Simulation summary

r2SCAN-D4//ωB97X-D3(BJ) predicts that gaseous RuHCl2 (name: dichlorohydridoruthenium) (remark: not checked against measurements) has a vertical ionization energy of 9.66 eV, an adiabatic ionization energy of 9.45 eV, a vertical electron affinity of 2.21 eV, an adiabatic electron affinity of 2.33 eV and an anion vertical detachment energy of 2.49 eV.

optB88-vdW//rev-vdW-DF2 predicts that the loss of one Br atom from adsorbed BHBr to the Mo(110) surface, leaving BH* and Br* (remark: the same calculation in rev-vdW-DF2 missed its lab check) has an activation barrier from the adsorbed reactant of 0.12 eV.

HSE06-D3(BJ)//r2SCAN+rVV10 predicts that the etch step *HfF2 + HF(g) → *HfF2-F + H (on 1 O) (HF splitting its H-F bond; once the site has reacted with 2 HF) on clean monoclinic HfO2(001) surface (in-plane supercell area: 1.06 nm2) (remark: not checked against measurements; other bonds change too; the surface is metastable, as it has a lower form) has an energy of the same dissociation (from the separated reactants to its lowest product found, which may be bonded otherwise than in the equation) of -1.47 eV.

DFT-PBEsol predicts that a-CuAl2 (quenched from the melt) (remark: a learned potential made the glass) has a density of 4.41 g/cm³ and a volume change from the I4/mcm crystal with as many atoms (uncertain by 0.5 points or more) of 1.9 %.

r2SCAN+rVV10 gives Y adatom on free-standing 1H-MoS2 monolayer with a θ = 21.8° 5-7 tilt GB featuring S-S bonds (remark: not checked against measurements; assumes that the spin changes freely; leaving the opening costs more) a barrier to pass through the sheet from where it lands of 1.21 eV.

PBE0-D3(BJ)//ωB97X-D3(BJ) gives an intermediate in the gas-phase formation of TiHBr3 and Al(CH3)2Br from TiBr4 and AlH(CH3)2 via ligand exchange (on the singlet surface, new bonds made with the old ones still present) (remark: not checked against measurements) an enthalpy at 298 K relative to the separated reactants of -91.5 kJ/mol.

ωB97M-V//PBE0-D3(BJ) gives the gas-phase reaction Ge(NEtMe)4 + H2O → Ge(NEtMe)3(OH) + HNEtMe (remark: not checked against measurements; the barrier from the reactants' complex may be much higher) an activation enthalpy at 298 K (one step, from separated reactants) of 73.0 kJ/mol, a Gibbs energy of activation at 298 K and 1 bar (one step, from separated reactants) of 118 kJ/mol, a Gibbs energy of activation at 500 K and 1 bar (one step, from separated reactants) of 149 kJ/mol and a Gibbs energy of activation at 700 K and 1 bar (one step, from separated reactants) of 180 kJ/mol.

rev-vdW-DF2//r2SCAN+rVV10 gives the reaction SiH2Cl2(g) → SiH2Cl* + Cl* (dissociative adsorption; SiH2Cl goes to the C atom and Cl to the Si atom) at an atom of a step's edge and a top atom bonded to it (bare C and bare Si) on otherwise hydrogen-covered (0001) face of 4H-SiC with bilayer steps (2.62 nm² simulation cell) (remark: not checked against measurements) an adsorption energy before reaction (negative if bound) of -0.42 eV and a reaction energy (from the separated reactants to the product) of -2.62 eV.

rev-vdW-DF2 predicts that the reaction cyclo[CH2CH2CH2CH2CHCH]* → cyclo[CH2CH2CH2CHCHCH]* + H* on Al-terminated Al3Ti(110) (remark: this method missed its lab check) has an activation barrier from the adsorbed reactant of 1.07 eV and an energy of the transition state relative to the gas-phase reactant of 0.48 eV.

rev-vdW-DF2//r2SCAN+rVV10 gives the reaction Ru(EtCp)(dmpd) → Ru(dmpd)* + EtCp* (Ru(EtCp)(dmpd) = (2,4-dimethylpentadienyl)(ethylcyclopentadienyl)ruthenium) at a full inhibitor layer of aniline (bound by aniline → C6H6N* + ½ H2; 4.5 per nm²) on bare TiN(100) (1.78 nm² cell) (remark: not checked against measurements; a structure isn't fully relaxed; a surface atom is drawn up, over an unknown barrier; from a constrained structure, not a true saddle; its electronic state is in doubt) a transition-state energy (relative to the separated reactants) of 5.30 eV, an activation barrier (from the adsorbed state) of 5.78 eV and a shift of the transition-state energy by the inhibitor (inhibited less uninhibited surface, each at its best site) of 4.68 eV.

DFT-HSE06 predicts that near-interface regular In–O bond, a-HfO2 on a-InGaZn4O7 (0.7 Å into the amorphous InGaZn4O7 from interface 2, total charge 0, reaction: among the atoms of In-O + H2O, a step that breaks Zn-O, O-Hf, Hf-O, Hf-O and O-H and forms In-O, Zn-O, Hf-O and O-H) (remark: one path at one site in one model; not checked against measurements) has an energy of the initial state relative to the neutral site alone and H2O in the gas of -0.20 eV and an energy of the final state relative to the neutral site alone and H2O in the gas of -0.08 eV.

optB88-vdW//rev-vdW-DF2 predicts that the reaction 17 NiSi(s) + Ni(tmeda)Cl2(g) → 9 Ni2Si(s) + 1/2 Si3N4(s) + 6 SiC(s) + 1/2 SiCl4(g) + 8 H2(g) (tmeda: tetramethylethylenediamine) (remark: this method missed its lab check, putting depositions too far uphill) has an electronic reaction energy of -4.58 eV, a reaction free energy with each gas at 1 bar (200 °C) of -10.54 eV, a reaction free energy with each gas at 1 bar (300 °C) of -11.42 eV and a reaction free energy with each gas at 1 bar (400 °C) of -12.29 eV.

HSE06 on r2SCAN geometries gives an O atom (bonded to 1 Ga and 2 Zn; 1.81 Å from the defect) at interstitial H (charge +1; as a hydroxyl; nearest metals Zn at 2.3 Å, Zn at 2.6 Å, Zn at 2.6 Å, Zn at 2.7 Å and Ga at 2.8 Å) in amorphous InGaZnO4 (remark: such values missed their lab check; a learned potential made the glass; the sign means little, as η is near 1) a quadrupole coupling C_Q of ¹⁷O of -5.18 MHz.

transition-state theory on HSE06-D3(BJ)//r2SCAN+rVV10 predicts that the reaction Ru(tmm)(CO)3 → Ru(tmm)(CO)2* + CO (Ru(tmm)(CO)3 = tricarbonyl(trimethylenemethane)ruthenium) at a full inhibitor layer of butyl(dimethylamino)dimethylsilane (bound by SiMe2(nBu)(NMe2) + H* → SiC6H15* + C2H7N; 0.7 per nm²) on methylated amorphous SiO2 with 2.8 Si-CH3/nm² and 1.4 OH/nm² (model of SiOCH) (10 Pa gas pressure, 1.45 nm² cell) (remark: not checked against measurements; from a constrained structure, not a true saddle; one patch of a glass that a learned potential made; the slab may have a lower form; with estimated vibrations) has a log10 of the net rate per site in s⁻¹, ignoring competing reactions (150 °C) of -17.9, a log10 of the net rate per site in s⁻¹, ignoring competing reactions (250 °C) of -14.5 and a log10 of the net rate per site in s⁻¹, ignoring competing reactions (350 °C) of -12.2.

RPBE on rescaled r2SCAN geometries gives a freestanding (110) thin film (t = 3.04 nm) of cubic NiAl in Pm-3m (15-atomic-layer slab, ordered O adsorption on the top side at a coverage of 8.6 × 10¹⁴ atoms/cm²) (remark: this method missed its lab check on elements' work functions) a work function (mean of the top and bottom faces) of 5.06 eV.

harmonic transition-state theory on r2SCAN+rVV10//rev-vdW-DF2 gives RuF5* + SiI3* → RuF4* + SiFI3* on Ru/Si-terminated RuSi(110) (CsCl-type) (remark: the same calculation in rev-vdW-DF2 missed its lab check on barriers; only an estimate, as no saddle converged; further bonds break past the saddle) a log10 of the forward rate constant in s⁻¹ (200 °C, per site at unit coverages) of 2.5, a log10 of the forward rate constant in s⁻¹ (300 °C, per site at unit coverages) of 3.8, a log10 of the forward rate constant in s⁻¹ (400 °C, per site at unit coverages) of 4.8 and a log10 of the backward rate constant in s⁻¹ (300 °C, per site at unit coverages) of 12.0.